Calculated properties

r2SCAN meta-GGA run on SnB4S7 (Pmn21) finished: formation energy = -0.48 eV per atom
r²SCAN+U run on SrMoO3 (C2/m) finished: formation energy = -2.63 eV per atom; vs measured: SrMoO3 (Pm-3m): formation enthalpy -306 kcal/mol (298 K)
r2SCAN meta-GGA run on SrMn2Ge2 (I4/mmm) finished: formation energy = -0.52 eV per atom
r²SCAN+U run on Ba3Fe2O6 (I4/mmm) finished: formation energy = -2.46 eV per atom
r²SCAN+U run on Sr2VWO6 (C2/m) finished: formation energy = -2.85 eV per atom
r²SCAN+rVV10 run on Sc2O2BrCl (Pmm2) finished: formation energy = -3.20 eV per atom
r²SCAN+rVV10 run on Rb2CdCl4 (I4/mmm) finished: formation energy = -1.95 eV per atom
r2SCAN meta-GGA run on Sr2TiIrO6 (C2/m) finished: formation energy = -2.66 eV per atom
r²SCAN+rVV10 run on AgAlGeSe4 (I-4) finished: formation energy = -0.54 eV per atom
r2SCAN meta-GGA run on Pt3CrO8 (P63mc) finished: formation energy = -0.91 eV per atom
r2SCAN meta-GGA run on Na2LiGaAs2 (Cmce) finished: formation energy = -0.69 eV per atom
r2SCAN meta-GGA run on Ca2Ru2O7 (Ima2) finished: formation energy = -1.98 eV per atom
r2SCAN meta-GGA run on Na5Sm4Si4O16F (I-4) finished: formation energy = -3.17 eV per atom
r²SCAN+rVV10 run on PaSb2 (P4/nmm) finished: formation energy = -0.63 eV per atom
r2SCAN meta-GGA run on MgB7 (Imma) finished: formation energy = -0.16 eV per atom
r2SCAN meta-GGA run on Sr2ScF7 (P21/c) finished: formation energy = -4.28 eV per atom
r²SCAN+rVV10 run on Pd3V2S8 (P-3m1) finished: formation energy = -0.66 eV per atom
r²SCAN+rVV10 run on Tl2CeSb2S6 (C2/m) finished: formation energy = -0.80 eV per atom
r²SCAN+rVV10 run on In2Te5 (I4/m) finished: formation energy = -0.31 eV per atom; vs measured: In2Te5 (phase not stated): formation enthalpy -175.3 kJ/mol (298.15 K)
r2SCAN meta-GGA run on HgZn3O4 (Pmn21) finished: formation energy = -1.27 eV per atom
r2SCAN meta-GGA run on Cu2GeS3 (Cmc21) finished: formation energy = -0.40 eV per atom; vs measured: Cu2GeS3 (Cc): formation enthalpy -213.7 kJ/mol (298 K, EMF)
r2SCAN meta-GGA run on layered perovskite Sr2RuO4 finished: formation energy = -2.35 eV per atom
r2SCAN meta-GGA run on Pb3Zr2TiO9 (Cm) finished: formation energy = -2.65 eV per atom
r²SCAN+U run on NiMoO4 (Cmcm) finished: formation energy = -1.73 eV per atom; vs measured: NiMoO4 (C2/m): formation enthalpy -251.3 kcal/mol (298 K)
r²SCAN+rVV10 run on Ba3InS4Cl (I4/mcm) finished: formation energy = -2.14 eV per atom
r2SCAN meta-GGA run on La3SbO7 (Cmcm) finished: formation energy = -3.16 eV per atom
r²SCAN+rVV10 run on KPb2(CO3)2F (P63/mmc) finished: formation energy = -1.80 eV per atom
r2SCAN meta-GGA run on Bi3O5 (C2/m) finished: formation energy = -1.15 eV per atom
r²SCAN+U+rVV10 run on RbCoCl3 (P63/mmc) finished: formation energy = -1.57 eV per atom
r²SCAN+rVV10 run on Ag3SbSe2S2 (C2) finished: formation energy = -0.14 eV per atom
r2SCAN meta-GGA run on SrTa2N4 (Cmcm) finished: formation energy = -1.31 eV per atom
r2SCAN meta-GGA run on KSn(SO4)F (P-1) finished: formation energy = -1.91 eV per atom